DFT results

We ran r2SCAN+rVV10 on a W dopant on a Sn site (site 1 of 2) in tin disulfide (SnS2) (R-3m) (1/12 substitution) and found that its lattice constant a is 3.660 Å, its lattice constant c is 53.21 Å, its mean distance from the doped site to its 6 nearest neighbours is 2.422 Å and its change in volume per atom is -0.988 %.
We ran r2SCAN on AuCu2InS4 (I-42m) and found that its lattice constant a is 5.434 Å and its lattice constant c is 11.04 Å.
When an As dopant on a Se site (site 2 of 5) in ordered In0.875Ga0.125Te0.375Se0.625 (P3m1) (1/15 substitution) is calculated with r2SCAN+D3(BJ), the lattice constant a is 4.117 Å, the lattice constant c is 33.99 Å, the mean distance from the doped site to its 3 nearest neighbours is 2.602 Å and the change in volume per atom is -0.425 %.
When LaAuAsH (P3m1) is calculated with r2SCAN, the lattice constant a is 4.367 Å, the lattice constant c is 4.553 Å, the density is 9.092 g/cm³, the mean distance to the nearest neighbour is 2.172 Å and the mean distance from As to its 3 nearest neighbours is 2.611 Å.
When Al10Ge2O19 (Cmc21) is calculated with HSE06, the lattice constant a is 5.864 Å, the lattice constant b is 30.51 Å and the lattice constant c is 7.747 Å.
We ran r2SCAN on a Cd dopant on a Cu site in CuF6Pd (R-3) (1/4 substitution) and found that its lattice constant a is 4.946 Å, its lattice constant c is 13.86 Å, its mean distance from the doped site to its 6 nearest neighbours is 2.193 Å and its change in volume per atom is 2.024 %.
We ran r2SCAN on Sn substituting for In in InPO4 (I41/amd) (1 in 6) and found that its lattice constant a is 6.731 Å, its lattice constant c is 5.919 Å, its mean distance from the doped site to its 8 nearest neighbours is 2.303 Å and its change in volume per atom is 1.550 %.
When a P dopant on a B site in β-tungsten monoboride (Cmcm) (7.14% P substitution) is calculated with r2SCAN, the lattice constant a is 3.176 Å, the lattice constant b is 8.461 Å, the lattice constant c is 3.150 Å, the mean distance from the doped site to its 2 nearest neighbours is 2.095 Å and the change in volume per atom is 2.293 %.
When a Co dopant on a Ni site (6-fold site) in Ni5Pu (P6/mmm) (1/30 substitution) is calculated with PBEsol (remark: doubtful), the lattice constant a is 4.799 Å, the lattice constant c is 3.901 Å, the mean distance from the doped site to its 6 nearest neighbours is 2.388 Å and the change in volume per atom is -0.078 %.
We ran r2SCAN+D3(BJ) on Hf2Ti2Se7Te (Pm) and found that its lattice constant a is 6.241 Å, its lattice constant b is 3.667 Å, its lattice constant c is 12.76 Å, its density is 6.444 g/cm³, its mean distance to the nearest neighbour is 2.599 Å and its β of the conventional cell is 90.00 °.
When a Ta dopant on a Zr site in Al3PdZr2 (R-3m) (1/8 substitution) is calculated with r2SCAN, the lattice constant a is 5.317 Å, the lattice constant c is 12.56 Å, the mean distance from the doped site to its 16 nearest neighbours is 3.086 Å and the change in volume per atom is -1.459 %.
We ran PBEsol on a (11-20)-oriented slab of HgO2Sr (approximately 12 Å thick) and found that its lattice constant a is 6.611 Å, its lattice constant b is 6.678 Å, its mean distance to the nearest neighbour is 2.085 Å and its height between the outermost atoms is 9.399 Å.
We ran r2SCAN on a P dopant on a Se site (site 2 of 2) in ordered ZnS0.375Se0.25Te0.375 (Pm) (1/4 substitution) and found that its lattice constant a is 7.038 Å, its lattice constant b is 3.997 Å, its lattice constant c is 13.46 Å, its mean distance from the doped site to its 4 nearest neighbours is 2.311 Å and its change in volume per atom is -1.030 %.
We ran r2SCAN on a Cl dopant on a F site (1-fold site) in cesium tetrafluoroantimonate(III) (CsSbF4) (C2) (1/16 substitution) and found that its lattice constant a is 8.266 Å, its lattice constant b is 5.102 Å, its lattice constant c is 6.963 Å, its mean distance from the doped site to its nearest neighbour is 2.462 Å and its change in volume per atom is 4.134 %.
When InGa3PSb3 (Amm2) is calculated with r2SCAN, the lattice constant a is 4.302 Å, the lattice constant b is 8.565 Å and the lattice constant c is 12.15 Å.
We ran r2SCAN on a nanosheet of Hf2S6Ti and found that its lattice constant a is 6.200 Å and its height between the outermost atoms is 2.841 Å.
We ran r2SCAN+D3(BJ) on a Pd dopant on a Ta site (site 1 of 2) in 4Hb-tantalum disulfide (P6_3/mmc) (1/12 substitution) and found that its lattice constant a is 3.354 Å, its lattice constant c is 23.72 Å, its mean distance from the doped site to its 6 nearest neighbours is 2.477 Å and its change in volume per atom is 0.656 %.
When Ce substituting for Y in M-YTaO4 (C2/c) (1 in 4) is calculated with PBEsol, the lattice constant a is 6.962 Å, the lattice constant b is 10.98 Å, the lattice constant c is 5.061 Å, the mean distance from the doped site to its 8 nearest neighbours is 2.412 Å and the change in volume per atom is 2.016 %.
When Ag2CdSiS2Se2 (C2) is calculated with r2SCAN, the lattice constant a is 13.06 Å, the lattice constant b is 5.676 Å and the lattice constant c is 5.686 Å.
When BrClH2K4 (P2/m) is calculated with r2SCAN, the lattice constant a is 7.460 Å, the lattice constant b is 4.306 Å and the lattice constant c is 7.513 Å.
We ran HSE06 on LuO3Y (R3c) and found that its lattice constant a is 5.708 Å and its lattice constant c is 14.97 Å.
We ran r2SCAN on Cu2InSn (Pmmn) and found that its lattice constant a is 4.117 Å, its lattice constant b is 5.031 Å, its lattice constant c is 7.134 Å, its density is 8.106 g/cm³, its mean distance to the nearest neighbour is 2.592 Å and its shortest distance between two atoms is 2.498 Å.
We ran r2SCAN on ordered HfTa0.25Nb0.75N2 (Pm) and found that its lattice constant a is 7.616 Å, its lattice constant b is 3.054 Å and its lattice constant c is 7.652 Å.
When a S dopant on an O site (site 1 of 7) in alpha-sodium dichromate (1/28 substitution) is calculated with HSE06, the lattice constant a is 7.332 Å, the lattice constant b is 6.989 Å, the lattice constant c is 7.582 Å, the mean distance from the doped site to its nearest neighbour is 2.038 Å and the change in volume per atom is 5.118 %.